## CoB in Pnma, (110) facet, 3.9 Å film
PBEsol+SOC results
E_surf: 3.07 J/m²

## YbCuAs2 in P4/nmm, (100) facet, 9.7 Å film
BLYP results
remark: doubtful: it includes the strain energy of another functional's geometry
E_surf: 0.77 J/m²

## Mn3Ni in P63/mmc, (0001) facet, 3.9 Å film
PBEsol results
E_surf: 3.12 J/m²

## Ca2NiCuSn4 in Amm2, (010) facet, 10.9 Å film
LDA results
remark: doubtful: it includes the strain energy of another functional's geometry
E_surf: 0.85 J/m²